Calculated properties

Crystal, Symmetry, Case, Functional, Remark, Energy of formation [eV]
Li2TlGaSe4, I-4, "neutral Ga vacancy, 64-atom cell, from the pure elements", DFT-HSE06, -, 4.41
CCrMo, P3m1, "neutral chromium interstitial (Cr_i), 27-atom supercell, referenced to the pure elements", DFT-HSE06, doubtful: it includes the strain energy of another functional's geometry, 5.42
Pd5Ti2, P-1, "neutral missing palladium atom (VPd) (next to 8 Pd and 4 Ti), Pd-rich limit, 28-atom supercell", DFT-HSE06, doubtful: it includes the strain energy of another functional's geometry, 2.22
F6GaIn, P-31c, "neutral missing indium atom (VIn), 48-atom supercell, referenced to the pure elements", DFT-r2SCAN, -, 14.42
AsGa7P6, R3m, "neutral copper in an interstitial position (Cu_i), 42-atom supercell, referenced to the pure elements", DFT (LDA), doubtful: it includes the strain energy of another functional's geometry, 1.86
Au2Cs3I, P4/mmm, "neutral missing cesium atom (VCs) (next to 4 Au, 6 Cs and 4 I), 24-atom supercell, referenced to the pure elements", DFT-r2SCAN, "doubtful: the cell, or its vacuum, may be too small for this result", 2.85
PdPtSe2Te2, Pc, "neutral tellurium-on-selenium antisite defect (TeSe) (next to 1 Pd, 2 Pt and 1 Te), 24-atom supercell, referenced to the pure elements", DFT (LDA), doubtful: it includes the strain energy of another functional's geometry, -0.08
CdZn3S2Te2, P3m1, "neutral Cd vacancy, 32-atom cell, from the pure elements", PET-OMat-S (machine-learned potential), -, 2.75